Simulation summary

orthorhombic Mn3As2 in Pmc21, #26, transition: Néel | r2SCAN linear response | linear-response MFA antiferromagnetic transition temperature T_N: 1175 K | paramagnetic Curie temperature θ_p from linear-response theory: -1718 K | width of the magnon spectrum calculated by linear response: 198 meV | spin-wave velocity v_sw from linear-response theory: 46.5 km/s
hexagonal Y6NiTe2 in P-62m, #189 | PBE | enthalpy of formation: -0.72 eV/atom
InAlF6 in R-3 | r²SCAN | magnetic moment per atom: 0.00 μB/atom
CsTlHgF6 in P312 | r2SCAN+rVV10 | volumetric mass density: 5.58 g/cm³ | energy above the lowest-energy combination of other phases: 69 meV per atom | cohesive energy: 3.14 eV/atom
CsCdScS3 in R3m | r²SCAN | volumetric mass density: 4.14 g/cm³
tetragonal Tl4InTe3 in I4/mcm, #140 | HSE06 | theoretical band gap: 0.00 eV
RbCl in Pm-3m | HSE06 | theoretical band gap: 6.50 eV; vs expt.: RbCl (NaCl type, Fm-3m): band gap 8.2 eV
orthorhombic ZrTi2BeN in Cmcm, #63 | r²SCAN | shear modulus of elasticity: 96 GPa | Young's modulus: 237 GPa
Mn2Mo2O7F2 in Imm2 | r2SCAN+U+rVV10 | magnetic moment per atom: 0.00 μB/atom
La2CuAuSe4 in P2/c | PBEsol | mean atomic volume: 23.4 Å3/atom
AlOI in Pca21 | r2SCAN+D4 | volumetric mass density: 4.12 g/cm³ | energy above the lowest-energy combination of other phases: 82 meV per atom
orthorhombic Li2Sr3Ni5N4 in Immm, #71 | r²SCAN (remark: the magnetic order is undecided) | magnetic moment per atom: 0.11 μB/atom